{"formula": "[Ga(NH₃)₃(H₂O)₃]³⁺(aq)", "case": "octahedral, singlet", "xc": "ωB97M-V/SMD//B3LYP-D4 with 12 explicit outer waters", "net IAO charge on the outer-sphere waters [e]": 0.67}
{"formula": "aqueous [Zn(C3H4N2)2(H2O)4]²⁺", "case": "octahedral, singlet, ligand bound by 2 ring N, protonated at ring N ×2; ligand, in any protonation state: pyrazole", "xc": "ωB97M-V/SMD//B3LYP-D4 with 12 explicit outer waters", "net IAO charge on the outer-sphere waters [e]": 0.47}
{"formula": "aqueous [TaO(C6H4NO2)(OH)2(H2O)]", "case": "octahedral, singlet, ligand bound by 1 carboxyl O and 1 ring N; ligand, in any protonation state: picolinate", "xc": "ωB97M-V/SMD//B3LYP-D4 with 12 explicit outer waters", "net IAO charge on the outer-sphere waters [e]": -0.01}
{"formula": "[Zn(SO₄)(H₂O)₅] (solvent: water)", "case": "octahedral, singlet, ligand bound by 1 sulfuryl O; ligand, in any protonation state: sulfate", "xc": "ωB97M-V/SMD//B3LYP-D4 with 12 explicit outer waters", "net IAO charge on the outer-sphere waters [e]": 0.15}
{"formula": "aqueous [NbO(NH2OH)(OH)3(H2O)]", "case": "octahedral, singlet, ligand bound by 1 O on N, protonated at amine N; ligand, in any protonation state: hydroxylamine", "xc": "ωB97M-V/SMD//B3LYP-D4 with 12 explicit outer waters", "net IAO charge on the outer-sphere waters [e]": -0.07}
{"formula": "aqueous [Ta(C2H3O2)(OH)4(H2O)]", "case": "octahedral, singlet, ligand bound by 1 carboxyl O; ligand, in any protonation state: acetate", "xc": "ωB97M-V/SMD//B3LYP-D4 with 12 explicit outer waters", "net IAO charge on the outer-sphere waters [e]": 0.20}
{"formula": "[VOCl₂(OH)(H₂O)₂] (solvent: water)", "case": "octahedral, singlet", "xc": "ωB97M-V/SMD//B3LYP-D4 with 12 explicit outer waters", "remark": "a species may have a lower form", "net IAO charge on the outer-sphere waters [e]": 0.33}
{"formula": "[Mg(C₃H₂O₄)(H₂O)₄] (solvent: water)", "case": "octahedral, singlet, ligand bound by 2 carboxyl O; ligand, in any protonation state: malonate", "xc": "ωB97M-V/SMD//B3LYP-D4 with 12 explicit outer waters", "net IAO charge on the outer-sphere waters [e]": 0.06}
{"formula": "monoanion [SnF(OH)₄(H₂O)]⁻ in water solution", "case": "octahedral, singlet", "xc": "ωB97M-V/SMD//B3LYP-D4 with 12 explicit outer waters", "net IAO charge on the outer-sphere waters [e]": -0.34}
{"formula": "In(C₂H₃O₂)(H₂O)₅²⁺ (aq)", "case": "capped trigonal prismatic, singlet, ligand bound by 2 carboxyl O; ligand, in any protonation state: acetate", "xc": "ωB97M-V/SMD//B3LYP-D4 with 12 explicit outer waters", "net IAO charge on the outer-sphere waters [e]": 0.73}
{"formula": "[Al(SO₄)(OH)(H₂O)₄] (solvent: water)", "case": "octahedral, singlet, ligand bound by 1 sulfuryl O; ligand, in any protonation state: sulfate", "xc": "ωB97M-V/SMD//B3LYP-D4 with 12 explicit outer waters", "net IAO charge on the outer-sphere waters [e]": 0.14}
{"formula": "monoanion [Au(C₃H₃O₄)(OH)]⁻ in water solution", "case": "linear, singlet, ligand bound by 1 carboxyl O, protonated at carboxyl O; ligand, in any protonation state: malonate", "xc": "ωB97M-V/SMD//B3LYP-D4 with 12 explicit outer waters", "net IAO charge on the outer-sphere waters [e]": -0.32}
{"formula": "aqueous [Sn(C2H4O7P2)(H2O)2]²⁻", "case": "seesaw, singlet, ligand bound by 2 phosphoryl O, protonated at alcohol O; ligand, in any protonation state: 1-hydroxyethane-1,1-diphosphonate", "xc": "ωB97M-V/SMD//B3LYP-D4 with 12 explicit outer waters", "net IAO charge on the outer-sphere waters [e]": -0.52}
{"formula": "[WO₂(H₃SiO₄)₂(H₂O)₂] (solvent: water)", "case": "octahedral, singlet, ligand bound by 2 O, protonated at O ×6; ligand, in any protonation state: silicate", "xc": "ωB97M-V/SMD//B3LYP-D4 with 12 explicit outer waters", "net IAO charge on the outer-sphere waters [e]": 0.17}
{"formula": "monoanion [NbO(HPO₄)(OH)₂(H₂O)]⁻ in water solution", "case": "octahedral, singlet, ligand bound by 2 phosphoryl O, protonated at phosphoryl O; ligand, in any protonation state: phosphate", "xc": "ωB97M-V/SMD//B3LYP-D4 with 12 explicit outer waters", "net IAO charge on the outer-sphere waters [e]": 0.03}
{"formula": "Cr(C₂H₄NO₂)(H₂O)₄²⁺ (aq)", "case": "octahedral, quartet, ligand bound by 1 amine N and 1 carboxyl O; ligand, in any protonation state: glycinate", "xc": "ωB97M-V/SMD//B3LYP-D4 with 12 explicit outer waters", "net IAO charge on the outer-sphere waters [e]": 0.68}
{"formula": "aqueous [CeF₂(H₂O)₆]⁺ ion", "case": "dodecahedral, doublet", "xc": "ωB97M-V/SMD//B3LYP-D4 with 12 explicit outer waters", "net IAO charge on the outer-sphere waters [e]": 0.29}
{"formula": "[Cu(C₇H₆N₂)(OH)] (solvent: water)", "case": "linear, singlet, ligand bound by 1 ring N, protonated at ring N; ligand, in any protonation state: benzimidazole", "xc": "ωB97M-V/SMD//B3LYP-D4 with 12 explicit outer waters", "net IAO charge on the outer-sphere waters [e]": -0.11}
{"formula": "aqueous [Cr(HO₂)(OH)(H₂O)₄]⁺ ion", "case": "octahedral, quartet, ligand bound by 1 O, protonated at O; ligand, in any protonation state: peroxide", "xc": "ωB97M-V/SMD//B3LYP-D4 with 12 explicit outer waters", "net IAO charge on the outer-sphere waters [e]": 0.35}
{"formula": "[ZrF₂(OH)₂(H₂O)₂] (solvent: water)", "case": "octahedral, singlet", "xc": "ωB97M-V/SMD//B3LYP-D4 with 12 explicit outer waters", "net IAO charge on the outer-sphere waters [e]": 0.24}
{"formula": "[Ru(C₂H₃N)(H₂O)₅]³⁺(aq)", "case": "octahedral, doublet, ligand bound by 1 N; ligand, in any protonation state: acetonitrile", "xc": "ωB97M-V/SMD//B3LYP-D4 with 12 explicit outer waters", "net IAO charge on the outer-sphere waters [e]": 0.93}
{"formula": "AlBr(H₂O)₅²⁺ (aq)", "case": "octahedral, singlet", "xc": "ωB97M-V/SMD//B3LYP-D4 with 12 explicit outer waters", "net IAO charge on the outer-sphere waters [e]": 0.85}
{"formula": "[Ta(NH₂O)(OH)₄(H₂O)] (solvent: water)", "case": "pentagonal bipyramidal, singlet, ligand bound by 1 O on N and 1 amine N; ligand, in any protonation state: hydroxylamine", "xc": "ωB97M-V/SMD//B3LYP-D4 with 12 explicit outer waters", "net IAO charge on the outer-sphere waters [e]": -0.03}
{"formula": "Ga(C₂H₃N₃)(OH)(H₂O)₄²⁺ (aq)", "case": "octahedral, singlet, ligand bound by 1 ring N, protonated at ring N; ligand, in any protonation state: 1,2,3-triazole", "xc": "ωB97M-V/SMD//B3LYP-D4 with 12 explicit outer waters", "net IAO charge on the outer-sphere waters [e]": 0.62}
{"formula": "aqueous [Ni(C6H5O2)(H2O)4]⁺", "case": "octahedral, triplet, ligand bound by 1 phenolic O and 1 phenolic OH, protonated at coordinated phenolic O; ligand, in any protonation state: catecholate", "xc": "ωB97M-V/SMD//B3LYP-D4 with 12 explicit outer waters", "net IAO charge on the outer-sphere waters [e]": 0.29}
{"formula": "monoanion [Sb(C₂O₄)(OH)₂]⁻ in water solution", "case": "seesaw, singlet, ligand bound by 2 carboxyl O; ligand, in any protonation state: oxalate", "xc": "ωB97M-V/SMD//B3LYP-D4 with 12 explicit outer waters", "net IAO charge on the outer-sphere waters [e]": -0.28}
{"formula": "[Ag(C₅H₇O₂)(H₂O)₂] (solvent: water)", "case": "T-shaped, singlet, ligand bound by 1 C; ligand, in any protonation state: acetylacetonate", "xc": "ωB97M-V/SMD//B3LYP-D4 with 12 explicit outer waters", "net IAO charge on the outer-sphere waters [e]": -0.05}
{"formula": "monoanion [TeOF₅]⁻ in water solution", "case": "octahedral, singlet", "xc": "ωB97M-V/SMD//B3LYP-D4 with 12 explicit outer waters", "net IAO charge on the outer-sphere waters [e]": -0.17}
{"formula": "aqueous [TaO(H3SiO4)(OH)3(H2O)]⁻", "case": "octahedral, singlet, ligand bound by 1 O, protonated at O ×3; ligand, in any protonation state: silicate", "xc": "ωB97M-V/SMD//B3LYP-D4 with 12 explicit outer waters", "net IAO charge on the outer-sphere waters [e]": -0.17}
{"formula": "aqueous [VCl(H2O)5]²⁺", "case": "octahedral, triplet", "xc": "ωB97M-V/SMD//B3LYP-D4 with 12 explicit outer waters", "net IAO charge on the outer-sphere waters [e]": 0.78}
{"formula": "aqueous [Zn(C₄H₅O₆)(H₂O)₄]⁺ ion", "case": "octahedral, singlet, ligand bound by 1 alcohol OH and 1 carboxyl O, protonated at alcohol O, carboxyl O and coordinated alcohol O; ligand, in any protonation state: L-tartrate", "xc": "ωB97M-V/SMD//B3LYP-D4 with 12 explicit outer waters", "net IAO charge on the outer-sphere waters [e]": 0.36}
{"formula": "aqueous [BiCl(OH)(H₂O)₄]⁺ ion", "case": "pentagonal pyramidal, singlet", "xc": "ωB97M-V/SMD//B3LYP-D4 with 12 explicit outer waters", "net IAO charge on the outer-sphere waters [e]": 0.23}